Computed values

Task: estimate the r²SCAN result for HfZn3Ga3 (#166).
Answer: elastic constant (C11) 188 GPa, elastic constant (C12) 59.6 GPa, elastic constant (C13) 37.9 GPa, elastic constant (C33) 155 GPa, elastic constant (C44) 38.4 GPa and elastic constant (C14) 11.3 GPa

Task: estimate the r²SCAN+rVV10 result for ZnInGaTe2S2 (#1).
Answer: elastic constant (C11) 51.9 GPa, elastic constant (C12) 27.1 GPa, elastic constant (C13) 34.5 GPa, elastic constant (C22) 57.6 GPa, elastic constant (C23) 34.0 GPa and elastic constant (C33) 61.6 GPa

Task: estimate the r²SCAN result for Sc2IrPdGa4 (#38).
Answer: elastic constant (C11) 146 GPa, elastic constant (C12) 118 GPa, elastic constant (C13) 90.0 GPa, elastic constant (C22) 208 GPa, elastic constant (C23) 89.9 GPa and elastic constant (C33) 204 GPa

Q: What does r²SCAN+U give for Fe10O11 (#2)?
A: The elastic constant (C24) is 14.1 GPa, the elastic constant (C25) is -9.4 GPa, the elastic constant (C26) is -9.4 GPa, the elastic constant (C34) is 0.5 GPa, the elastic constant (C35) is -10.3 GPa and the elastic constant (C36) is 1.1 GPa.